Computed values

crystal & space group & functional & result \\
\hline
ScCo4Sn & F-43m & r2SCAN & average volume per atom 13.9 A^3/atom \\
Zr₃AgN & Cmcm & r2SCAN & ε2 at 0.5 eV excluding the intraband (Drude) term 37; ε2 at 0.75 eV excluding the intraband (Drude) term 32; ε2 at 1 eV excluding the intraband (Drude) term 29; ε2 at 1.25 eV excluding the intraband (Drude) term 25; ε2 at 1.5 eV excluding the intraband (Drude) term 24; ε2 at 2 eV excluding the intraband (Drude) term 22 \\
Ca2MnInO5 & P21 & r2SCAN+U & calculated change in the smallest direct energy gap per unit volumetric strain -0.74 eV; logarithmic volume derivative of the magnetic moment -0.01; incompressibility K 89.2 GPa \\
NiRh₃In₄ & I4/mmm & r2SCAN & ε2 at 3 eV excluding the intraband (Drude) term 9.2; ε2 at 5 eV excluding the intraband (Drude) term 9.6 \\
LaRhGa₂ & Cmcm & r2SCAN & average volume per atom 20.1 A^3/atom \\
Tl2TcBrCl6 & P1 & r2SCAN+rVV10 & NN Tc–Cl separation 2.34 angstrom; NN Tl–Br separation 2.77 angstrom; NN Tl–Cl separation 2.89 angstrom \\
ScTiRhPt & F-43m & r2SCAN & ε2 at 3 eV excluding the intraband (Drude) term 11; ε2 at 5 eV excluding the intraband (Drude) term 11 \\
LaMgGa2 & Pnma & r2SCAN & real relative permittivity (n² − k²) at 633 nm 4.6; imaginary part of the dielectric function at 633 nm 21 \\